La<sub>3</sub>ZnGaSe<sub>7</sub> in P6<sub>3</sub>, vacant zinc site (VZn) by HSE06 -> (+/2+) defect level above the top of the valence band 0.19 eV, (+/2+) defect level below the bottom of the conduction band 2.26 eV, (0/+) defect level above the top of the valence band 0.21 eV, (0/+) defect level below the bottom of the conduction band 2.25 eV, (2−/0) defect level above the top of the valence band 0.54 eV, (2−/0) defect level below the bottom of the conduction band 1.92 eV
ScMnRh<sub>2</sub> in P4/mmm, (001) facet, terminated by a half layer of Rh over ScMn by r2SCAN -> directionally averaged tensile surface stress 1.1 N/m
Sc<sub>3</sub>Ru<sub>3</sub>Ge<sub>2</sub>B in P-62m, (11-20) facet, terminated by Ru over 2 Sc by r2SCAN -> vacuum work function 3.84 eV
Sr<sub>2</sub>ZnTeO<sub>6</sub> in C2/m, (110) facet, terminated by a half layer of Zn over O, from the bulk band edges by HSE06 -> ionization potential 6.19 eV